First-principles data

H solute atom in the Σ9 (114)/[11̄0] symmetric tilt GB of face-centred cubic Rh, one solute per 1.23 nm² of boundary area by RPBE (remark: the same calculation in r2SCAN missed its lab check) => ΔE_seg for the lowest-energy segregation site, bulk Rh interstitial reference (negative = attractive) -0.18 eV